First-principles data

| crystal | symmetry | case | method | remark | result |
|---|---|---|---|---|---|
| tetragonal Nb5Ge3 | - | -4.5% equibiaxial strain in (110) | LDA | - | density of states within about 0.4 eV of the Fermi energy 0.454 states/eV per atom |
| Zr4PdPt3Si4 | Pm | - | SevenNet-l3i5 (machine-learned potential) | without LO-TO splitting | highest Γ-point phonon frequency 334 cm-1 |
| La3In4Cl | I4/mcm | -1.5% equibiaxial strain in (100) | PBEsol | - | lattice constant c 11.47 Å; volumetric mass density 7.146 g cm⁻³; average nearest-neighbor distance 2.938 Å; shortest Cl–X distance (X in the first shell) 2.867 Å; longest Cl–X distance (X = first-shell neighbor) 3.282 Å; lattice strain Δd/d0 of the (100) planes 0.855 % |
| YCuTi2O6 | Pmn21 | - | PBEsol | - | formation energy -2.8 eV atom⁻¹ |
| ordered CuGa0.5Al0.5Te2 | I-4 | uniaxial strain ε = -1.2% along [100] | MACE-MPA-0+D3(BJ) (machine-learned potential) | - | strain energy per atom 0.459 meV atom⁻¹; stress along the uniaxial loading direction (positive for tension) -0.444 GPa |
| PdPtGeSi | Pm | -1% equibiaxial strain in (001) | PBEsol | - | density of states within about 0.2 eV of the Fermi energy 0.245 states/eV per atom; strain energy per atom 2.427 meV atom⁻¹; mean in-plane stress σ∥ (positive = tensile) -2.441 GPa |
| Pb5Sn5S6Te4 | Cm | +1.2% biaxial strain in the (100) plane | PBEsol | - | a-axis lattice constant 30.47 Å; cell parameter along the b axis 4.324 Å; lattice constant c 8.739 Å; volumetric mass density 6.781 g cm⁻³; average nearest-neighbor distance 2.882 Å; shortest Te–X distance (X in the first shell) 3.036 Å |
| MgPbSe2 | P3m1 | - | HSE06@PBE | - | computed VBM–CBM gap 1.5 eV |